Simulation summary

YCuOTe in P4/nmm, No. 129
functional: r2SCAN meta-GGA
effective mass of electrons: 1.20 m_e

Ca4AsS2Cl in I4/mmm, No. 139
functional: PET-MAD-S 1.6 (machine-learned potential)
atomic volume: 24 Å³ per atom

WC-type ZrS, (10-10) plane strained biaxially by -2%
functional: r2SCAN meta-GGA
computed energy gap: 0.0 eV
experiment: unstrained ZrS (NaCl type, Fm-3m): band gap 0 eV (a metal, no gap)

YScNb2Ge2 in P4mm, No. 99
functional: DFT (PBEsol)
c-axis resistivity–mean free path product: 10.44 10⁻¹⁶ Ω m²

BaMgAg2Zn in Imm2, No. 44
functional: DFT (PBEsol)
mean density of states in a window of roughly ±0.2 eV centred on E_F: 0.483 states/eV per atom
ħω_p (directional average): 4.734 eV
product of resistivity and electron mean free path, averaged over directions: 15.64 10⁻¹⁶ Ω m²

Cd3HgSb4As4 in R3m, No. 160, (0001) plane strained biaxially by +1.5%
functional: DFT (PBEsol)
mean density of states in a window of roughly ±0.4 eV centred on E_F: 0.392 states/eV per atom
mean in-plane stress σ_∥ (positive = tensile): 1.209 GPa

CaB2SnO6 in R-3c, No. 167
functional: HSE06 hybrid DFT
computed minimum vertical band gap: 6.251 eV

GaAl4N5 in Immm
functional: HSE06+BSE
index of refraction n at a wavelength of 589 nm accounting for electron-hole attraction: 2.346

Zn3CdAs4P4 in P1, No. 1
functional: DFT-LDA
hole effective mass (harmonic mean over directions): 0.209 m_e
mixing enthalpy with respect to I212121 CdAsP and I212121 ZnAsP: 6.118 meV atom⁻¹

TiPt4Al in Cmmm, No. 65
functional: DFT (PBEsol)
elastic Debye temperature θ_D: 284.3 K

Ag2Sb in Fm-3m
functional: AM05
computed energy gap: 0.0 eV

Ga2Al2In3P7 in Imm2, No. 44
functional: HSE06 hybrid DFT
E_f: -0.5 eV atom⁻¹

BiAlSb2S6 in R3m, No. 160
functional: DFT-LDA
remark: doubtful: the gap is so narrow that the bands may be inverted
hole effective mass (harmonic mean over directions): 0.246 m_e

CuYGeS4 in I-4, No. 82
functional: r2SCAN meta-GGA
remark: doubtful: it relaxed to a cell whose proportions differ from the given one's by over 8%
elastic modulus C11: 74.76 GPa
elastic modulus C12: 29.83 GPa
elastic modulus C13: 21.91 GPa
elastic modulus C33: 17.02 GPa
elastic modulus C44: 16.21 GPa

Mg2HgZn3O6 in P3m1, No. 156
functional: DFT (PBEsol)
elastic modulus C44: 26.23 GPa
Poisson's ratio (Voigt–Reuss–Hill average): 0.376
longitudinal sound velocity v_l (polycrystalline): 5.329 km/s
polycrystalline shear wave velocity: 2.373 km/s
elastic Debye temperature θ_D: 343.0 K

SnSi5C6 in P31m, No. 157
functional: DFT-LDA
hole effective mass (harmonic mean over directions): 0.700 m_e

ScNiF6 in R-3
functional: PET-OMat-S (machine-learned potential)
atomic volume: 14 Å³ per atom

ordered Sn0.2Ge0.8 in R3m, No. 160, +0.8% axial strain in the [0001] direction
functional: DFT (PBEsol)
remark: without LO-TO splitting
top zone-centre optical mode: 271 1/cm

C15 NbCo2 in Fd-3m, No. 227
functional: r2SCAN meta-GGA
lattice constant a: 6.674 Å
calculated density: 9.418 g/cc
average nearest-neighbor distance ⟨d_NN⟩: 2.495 Å
experiment: a = 6.773 Å (C15, 298 K)

HfSc3Co2 in Fmm2, No. 42
functional: CHGNet 0.3.0 (machine-learned potential)
atomic volume: 18 Å³ per atom

MgSc2Se4 in I-42m, No. 121
functional: r2SCAN+D3(BJ)-ATM
lowest zone-centre optic mode frequency (negative when imaginary): 67.01 1/cm
mean high-frequency relative permittivity: 5.026
isotropically averaged refractive index n(λ → ∞): 2.242
birefringence Δn (n_e − n_o): -0.102

Pb6S3SeTe2 in C2/m, No. 12, +3.6% [010]/[100] shear strain
functional: DD-RSH-CAM
computed energy gap: 0.6 eV

SrInP in P3m1, No. 156
functional: HSE06 hybrid DFT
computed minimum vertical band gap: 0.933 eV

In3Al2P3As2 in R3m, No. 160, 1.5 GPa
functional: r2SCAN meta-GGA
atomic volume: 24 Å³ per atom